Calculated properties

When a surface Hf atom (bonded to 6 O, and to O of the adsorbate; 1.1 Å below the adsorbate-free surface's top heavy atom; one of 2 alike) beside intact adsorbed CO2 on (001)-oriented monoclinic HfO₂ after surface hydroxylation (7.6 × 10¹⁴ OH/cm² in bridging sites) (areal coverage of 0.95 per square nanometer) is calculated with r2SCAN+rVV10 (remark: a bond of the surface opens), the shortest Hf–O bond length is 2.04 angstrom, the longest Hf-O bond distance is 2.24 angstrom and the Hf–O bond length to the adsorbate is 2.18 angstrom.